DFT results

one additional Cl atom incorporated in an amorphous Ta36Si14N50 matrix, neglecting quantum-mechanical tunneling, mean for the set of cells by PBEsol + harmonic transition-state theory on rescaled r2SCAN geometries and vibrations (remark: not checked against measurements; a most stable site has a host atom moved to another place, and a lower one may have been missed; the glass itself settled at a site, which makes this unsure; leaves out a cell with no converged saddle; for H in metallic glasses such barriers are mostly above the measured ones; a learned potential made the glass; may be off by several orders of magnitude) → log10 of the diffusivity in m²/s (25 °C) -78.5, log10 of the diffusivity in m²/s (100 °C) -64.1, log10 of the diffusivity in m²/s (400 °C) -38.7
CuAl2 in I4/mcm, C migration by the interstitial mechanism, in the fastest direction, along [001] by r2SCAN + harmonic transition-state theory (remark: not checked against measurements) → log10 of the diffusivity in m²/s (100 °C) -17.1, log10 of the diffusivity in m²/s (400 °C) -11.9, log10 of the diffusivity in m²/s (800 °C) -9.5, activation energy of diffusion (Arrhenius slope at 400 °C) 0.87 eV, log10 of the diffusion prefactor D0 in m²/s (400 °C) -5.4
Pt in Fm-3m, N migration by the interstitial mechanism by PBEsol + harmonic transition-state theory on rescaled r2SCAN geometries and vibrations (remark: the same calculation in r2SCAN missed its lab check on diffusivities; run without spin, though r2SCAN would give the crystal moments) → log10 of the diffusivity in m²/s (100 °C) -29.8, log10 of the diffusivity in m²/s (400 °C) -19.3, log10 of the diffusivity in m²/s (800 °C) -14.4, activation energy of diffusion (Arrhenius slope at 400 °C) 1.76 eV, log10 of the diffusion prefactor D0 in m²/s (400 °C) -6.2
rhodium aluminide in Pm-3m, no. 221, oxygen hopping between interstitial positions by RPBE + harmonic transition-state theory on rescaled r2SCAN geometries and vibrations (remark: not checked against measurements; most of the impurity would be trapped at vacancies, so a measured diffusivity would be lower) → log10 of the diffusivity in m²/s (100 °C) -10.9, log10 of the diffusivity in m²/s (400 °C) -8.9, log10 of the diffusivity in m²/s (800 °C) -8.1, activation energy of diffusion (Arrhenius slope at 400 °C) 0.32 eV, log10 of the diffusion prefactor D0 in m²/s (400 °C) -6.6
NiAl in Pm-3m, F migration by the interstitial mechanism by r2SCAN + harmonic transition-state theory (remark: not checked against measurements; most of the impurity would be trapped at vacancies, so a measured diffusivity would be lower) → log10 of the diffusivity in m²/s (100 °C) -11.8, log10 of the diffusivity in m²/s (400 °C) -9.7, log10 of the diffusivity in m²/s (800 °C) -8.8, activation energy of diffusion (Arrhenius slope at 400 °C) 0.35 eV, log10 of the diffusion prefactor D0 in m²/s (400 °C) -7.1
nickel monosilicide in Pnma, no. 62, fluorine hopping between interstitial positions, migration through the Si site with F kicking out its occupant, in the [010] direction of maximum diffusivity by PBEsol + harmonic transition-state theory on rescaled r2SCAN geometries and vibrations (remark: not checked against measurements; most of the impurity would be trapped at vacancies, so a measured diffusivity would be lower) → log10 of the diffusivity in m²/s (100 °C) -13.1, log10 of the diffusivity in m²/s (400 °C) -10.2, log10 of the diffusivity in m²/s (800 °C) -8.9, activation energy of diffusion (Arrhenius slope at 400 °C) 0.48 eV, log10 of the diffusion prefactor D0 in m²/s (400 °C) -6.7
ruthenium metal in P63/mmc, no. 194, bromine hopping between interstitial positions, fast-diffusion direction, parallel to the (001) plane by r2SCAN + harmonic transition-state theory (remark: not checked against measurements; the small cell strains the interstitial, raising its energy; the small cell strains the saddle, raising its energy; most of the impurity would be trapped at vacancies, so a measured diffusivity would be lower) → log10 of the diffusivity in m²/s (100 °C) -15.2, log10 of the diffusivity in m²/s (400 °C) -11.3, log10 of the diffusivity in m²/s (800 °C) -9.5, activation energy of diffusion (Arrhenius slope at 400 °C) 0.64 eV, log10 of the diffusion prefactor D0 in m²/s (400 °C) -6.5
Ru2Al3 in I4/mmm, no. 139, fluorine hopping between interstitial positions, fast-diffusion direction, parallel to the (001) plane by PBEsol + harmonic transition-state theory on rescaled r2SCAN geometries and vibrations (remark: not checked against measurements; the barrier differs much at the rougher settings that chose the path; most of the impurity would be trapped at vacancies, so a measured diffusivity would be lower) → log10 of the diffusivity in m²/s (100 °C) -15.1, log10 of the diffusivity in m²/s (400 °C) -11.7, log10 of the diffusivity in m²/s (800 °C) -10.1, activation energy of diffusion (Arrhenius slope at 400 °C) 0.57 eV, log10 of the diffusion prefactor D0 in m²/s (400 °C) -7.4
RhSi in Pnma, B migration by the interstitial mechanism, in the fastest direction, along [100] by r2SCAN + harmonic transition-state theory (remark: not checked against measurements) → log10 of the diffusivity in m²/s (100 °C) -18.4, log10 of the diffusivity in m²/s (400 °C) -13.0, log10 of the diffusivity in m²/s (800 °C) -10.6, activation energy of diffusion (Arrhenius slope at 400 °C) 0.89 eV, log10 of the diffusion prefactor D0 in m²/s (400 °C) -6.4
tungsten in Pm-3n, no. 223, oxygen hopping between interstitial positions by RPBE + harmonic transition-state theory on rescaled r2SCAN geometries and vibrations (remark: the same calculation in r2SCAN missed its lab check on diffusivities) → log10 of the diffusivity in m²/s (100 °C) -21.2, log10 of the diffusivity in m²/s (400 °C) -14.6, log10 of the diffusivity in m²/s (800 °C) -11.5, activation energy of diffusion (Arrhenius slope at 400 °C) 1.10 eV, log10 of the diffusion prefactor D0 in m²/s (400 °C) -6.4
titanium disilicide in Fddd, no. 70, fluorine hopping between interstitial positions, a shortest and c longest, fastest direction ∥ [100] by r2SCAN+rVV10 + harmonic transition-state theory on rescaled r2SCAN geometries and vibrations (remark: not checked against measurements; most of the impurity would be trapped at vacancies, so a measured diffusivity would be lower) → log10 of the diffusivity in m²/s (100 °C) -11.4, log10 of the diffusivity in m²/s (400 °C) -9.5, log10 of the diffusivity in m²/s (800 °C) -8.6, activation energy of diffusion (Arrhenius slope at 400 °C) 0.32 eV, log10 of the diffusion prefactor D0 in m²/s (400 °C) -7.1
titanium mononitride in Fm-3m, no. 225, oxygen hopping between interstitial positions by r2SCAN + harmonic transition-state theory (remark: not checked against measurements; most of the impurity would be trapped at vacancies, so a measured diffusivity would be lower) → log10 of the diffusivity in m²/s (100 °C) -23.3, log10 of the diffusivity in m²/s (400 °C) -15.5, log10 of the diffusivity in m²/s (800 °C) -11.9, activation energy of diffusion (Arrhenius slope at 400 °C) 1.29 eV, log10 of the diffusion prefactor D0 in m²/s (400 °C) -5.8